Simulation summary

Task: estimate the MACE-MPA-0 (machine-learned potential) result for Mn2CrSi (P4/mmm) (remark: without LO-TO splitting).
Answer: highest zone-center phonon frequency 272 cm-1

Q: What does PET-OMat-S (machine-learned potential) give for ZnNiBe6 (R-3m) (remark: without LO-TO splitting)?
A: The highest zone-center phonon frequency is 581 cm-1.